GaFe4V3 (R-3m); r2SCAN; electrons per atom (filled shells, V 3d) 3.9; band centre from the Fermi level (filled shells, V 3d) -2.44 eV; electrons per atom (filled shells, Fe 3d) 6.7; band centre from the Fermi level (filled shells, Fe 3d) -2.91 eV; electrons per atom (filled shells, Ga 4s) 1.3; band centre from the Fermi level (filled shells, Ga 4s) -7.78 eV
In2SrSe2S2 (Cccm); r2SCAN+rVV10; electrons per atom (filled shells, In 5s) 1.0; band centre from the valence band top (filled shells, In 5s) -5.57 eV; electrons per atom (filled shells, In 5p) 1.6; electrons per atom (filled shells, Se 4p) 4.8; band centre from the valence band top (filled shells, Se 4p) -1.61 eV; electrons per atom (filled shells, S 3p) 4.9
CoIr (Pnma); r2SCAN; electrons per atom (filled shells, Co 3d) 7.7; band centre from the Fermi level (filled shells, Co 3d) -2.74 eV; electrons per atom (filled shells, Ir 5d) 7.9; band centre from the Fermi level (filled shells, Ir 5d) -3.87 eV
Ag2BaGeS4 (I-42m); r2SCAN; electrons per atom (filled shells, Ge 4p) 2.2; electrons per atom (filled shells, S 3p) 4.9; band centre from the valence band top (filled shells, S 3p) -3.41 eV
SnGa3Pt2Ca2 (Cm); r2SCAN; electrons per atom (filled shells, Pt 5d) 9.1; band centre from the Fermi level (filled shells, Pt 5d) -3.67 eV; electrons per atom (filled shells, Ga 4s) 1.3; band centre from the Fermi level (filled shells, Ga 4s) -6.43 eV; electrons per atom (filled shells, Ga 4p) 2.4; band centre from the Fermi level (filled shells, Ga 4p) -3.07 eV
NiMgO2 (I4_1/amd); r2SCAN+U; electrons per atom (filled shells, Ni 3d) 8.2; band centre from the valence band top (filled shells, Ni 3d) -2.49 eV; electrons per atom (filled shells, O 2p) 5.4; band centre from the valence band top (filled shells, O 2p) -2.73 eV
Ga2AuTi3 (P4/mmm); r2SCAN; electrons per atom (filled shells, Ga 4p) 2.4; band centre from the Fermi level (filled shells, Ga 4p) -3.22 eV
Ta3HfC4 (Pm-3m); r2SCAN; electrons per atom (filled shells, Hf 5d) 2.9; electrons per atom (filled shells, Ta 5d) 3.6; electrons per atom (filled shells, C 2p) 3.4; band centre from the Fermi level (filled shells, C 2p) -4.64 eV